DFT results

Cu2O(100) with 5.6 bridging OH per nm² (a model of copper's native oxide), reaction O-H* + Ru(tmm)(CO)3 → O-Ru(CO)3(tmm·H)* (Ru(tmm)(CO)3 = tricarbonyl(trimethylenemethane)ruthenium) at a full inhibitor layer of ethanol (bound by EtOH + OH* → C2H5O* + H2O; 5.6 per nm²), less one molecule per cell,, 1.43 nm² cell, gas at 10 Pa by transition-state theory on rev-vdW-DF2//r2SCAN+rVV10 (remark: not checked against measurements; with estimated vibrations) → log10 of the surface reaction rate constant relative to the adsorbed state, k in s⁻¹, T = 250 °C -7.7